With r²SCAN, we obtain for K5(PO4)F2 (space group Amm2) a conduction-band effective mass of 0.63 m0.